First-principles data

alpha-FeP4 [P2_1/c] by r2SCAN with HSE06 band edges -> p-type Fermi-level pinning energy relative to the valence band maximum 0.02 eV, n-type doping limit (E_CBM − EF) -0.43 eV
MgBeS2 [I-42d], Li on Be's site by r2SCAN with HSE06 band edges (remark: further charges may be stable) -> no-phonon line energy for electron trapping by the defect in charge state 0 3.14 eV, relaxation energy for electron capture in charge state 0 0.66 eV, mean phonon energy of the q → q − 1 electron-capture transition with q = 0 45 meV, lower bound on the Huang–Rhys factor S for electron capture in charge state 0 14.6, classical NMP barrier (e⁻ capture, initial charge state 0) 2.33 eV, photoluminescence peak energy for radiative recombination of a conduction-band electron with the defect in charge state 0 2.48 eV
TiCuGa2 [P4/mmm], (001) surface, top layer 2 Ga, then TiCu by DFT (r2SCAN) -> work function φ 4.73 eV
HgZn3Te4 [Pmn2_1], N dopant on a Te site, Wyckoff site 4b, x = 0.24, y = 0.66, z = 0.36, growth conditions minimizing the defect formation energy by r2SCAN+rVV10 with HSE06 band edges -> energy of defect formation with the Fermi level at the gap centre 2.70 eV
Sr2YInS5 [Cmc2_1], (010) surface, top layer S, then In by DFT (r2SCAN) -> energy of occupied surface states above the valence band maximum 0.54 eV, scalar surface stress ½ Tr f (positive if tensile) 0.3 N/m
MgZn2Te3 [Cc], Al dopant on a Mg site, at the defect's most favorable μ limit by r2SCAN+rVV10 with HSE06 band edges -> defect formation energy of the +1 charge state for EF at the valence band edge -1.11 eV, defect formation energy of the -1 charge state for EF at the valence band edge 3.57 eV
Ag2CdZn3Ga2S8 [P1], Ga-site vacancy, at (0.49, 0.34, 1.0), Wyckoff 1a by hybrid DFT (HSE06) -> E(3+/2+) - E_VBM 0.06 eV, E_CBM - E(3+/2+) 2.60 eV, E(2+/+) - E_VBM 0.27 eV, E_CBM - E(2+/+) 2.39 eV, E(+/-) - E_VBM 1.07 eV, E_CBM - E(+/-) 1.60 eV
zinc-blende BN [F-43m], Mo_i diffusion, q = +2 by hybrid DFT (HSE06) -> energy barrier for three-dimensional migration 1.79 eV
ilmenite CdSnO3 [R-3], (01-12) surface, top layer O, then O and Cd, from the bulk band edges by DFT (r2SCAN) -> IP 6.81 eV
ZnAl2Se4 [I-4], Al vacancy, site 2b at 0 0 0.5 by r2SCAN with HSE06 band edges -> no-phonon line energy for electron trapping by the defect in charge state -2 0.99 eV, relaxation energy for electron capture in charge state -2 0.35 eV, mean phonon energy of the q → q − 1 electron-capture transition with q = -2 31 meV, lower bound on the Huang–Rhys factor S for electron capture in charge state -2 11.2, classical NMP barrier (e⁻ capture, initial charge state -2) 0.29 eV, photoluminescence peak energy for radiative recombination of a conduction-band electron with the defect in charge state -2 0.64 eV
Sr8PtSi2O14 [C2], (100) surface, top layer O, then O and Sr, from the bulk band edges by DFT (r2SCAN) -> CBM depth below vacuum 1.50 eV
Sr2PtGe [P21/m], (10-1) surface, ending in Sr over Sr and PtGe by DFT (r2SCAN) -> scalar surface stress ½ Tr f (positive if tensile) 1.2 N/m